Simulation summary

Calculations on RuP3 [P-1] (temperature: 900, doping: 20) with r2SCAN with spin-orbit coupling yield a conductivity effective mass at an electron concentration of 10²⁰ cm⁻³ and 900 K of 1.36 mₑ, a power factor S²σ at optimal electron doping at 900 K for a relaxation time of 10 fs of 27.8 μW/(cm K²), a best-axis power factor S²σ at optimal electron doping at 900 K for a relaxation time of 10 fs of 50.9 μW/(cm K²), a hole conductivity effective mass m*$_{c}$ (p = 10²⁰ cm⁻³, T = 900 K) of 2.97 mₑ, a maximum p-type power factor at 900 K (τ = 10 fs) of 28.6 μW/(cm K²) and a p-type PF_max (best axis, 900 K, τ = 10 fs) of 42.7 μW/(cm K²).